{"formula": "CN₂TaW₂", "sg": "P-6m2", "xc": "PBEsol", "bulk elastic modulus [GPa]": 394}
{"formula": "LuPd₂Si₂", "sg": "I4/mmm", "xc": "PBEsol", "bulk elastic modulus [GPa]": 148}
{"formula": "HIK₂", "sg": "P4/mmm", "xc": "PBEsol", "bulk elastic modulus [GPa]": 12}
{"formula": "MgO₂Zn", "sg": "P4/mmm", "case": "applied [001]–[100] shear of +4.5%", "xc": "PBEsol", "bulk elastic modulus [GPa]": 174}
{"formula": "S₂TlY", "sg": "R-3m", "xc": "PET-OMAD-S (machine-learned potential)", "bulk elastic modulus [GPa]": 50}
{"formula": "delafossite CuO₂Rh", "xc": "PET-OMAD-S (machine-learned potential)", "bulk elastic modulus [GPa]": 178}
{"formula": "C₂NbTa", "sg": "P-6m2", "xc": "PET-OMAD-S (machine-learned potential)", "bulk elastic modulus [GPa]": 265}
{"formula": "Na2ZnGe", "sg": "F-43m", "xc": "PBEsol", "bulk elastic modulus [GPa]": 35}